Calculated properties

Y2PtTe in R3m | HSE06 | calculated band gap 0.00 eV
Ge6 Pb1 Si4 Sn1 in C2 | B3PW91 | calculated band gap 1.14 eV
Au2 Sn1 in I4/mmm, (001) surface plane, film thickness 12.7 Å | HSE06 | calculated band gap 0.00 eV
As1 Pt1 Sb1 in P21/c, (001) surface plane, film thickness 9.4 Å | PBEsol | calculated band gap 0.00 eV
Al5 Ga2 N7 in C2/m, (001) surface plane, film thickness 12.8 Å | SCAN+rVV10 | calculated band gap 2.17 eV
Nb4NiAs in P4/mcc | PBEsol | calculated band gap 0.00 eV
Sr2CuOsO6 in I4/m, (100) surface, 10.7 Å film | PBEsol | calculated band gap 0.00 eV
TlGaSe2 in I4/mcm, (100) surface, 15.9 Å film | LDA | calculated band gap 0.57 eV [experiment: bulk TlGaSe2 (monoclinic, C2/c): band gap = 1.95 eV (indirect)]
rubidium hydrogen sulfide in R3m | HSE06 | calculated band gap 4.18 eV
La1 O3 in Cmcm | r2SCAN+SOC | calculated band gap 0.00 eV
Sc2 Zn1 Zr1 in P4/mmm, (110) surface plane, film thickness 9.0 Å | HSE06 | calculated band gap 0.00 eV
C2 P1 Sn1 Ta4, film with its surfaces parallel to the (11-20) planes, film thickness ~8 Å, plane indexed on the ordered lattice, Si replacing the outermost Sn atoms | HSE03 | calculated band gap 0.00 eV
AgCuIn2Te2S2 in Fmm2 | PBEsol | calculated band gap 0.00 eV
Mo2 Se5 Te1 V1 in Cm, isolated sheet, 1L | HSE06+D3(BJ) | calculated band gap 0.68 eV
ZrNiBi in F-43m, (110) surface, 8.8 Å film | HSE06 | calculated band gap 0.00 eV
Co5 Pd1 in P-3m1 | HISS | calculated band gap 0.00 eV